Calculated properties

Crystal & Symmetry & Case & Functional & Calculated energy gap [eV] & observed \\
\hline
HfSiO4 & Cmmm, no. 65 & at the lattice parameters of TiSiO4 & mBJ & 3.47 & unstrained HfSiO4 (amorphous): band gap 6.0 eV \\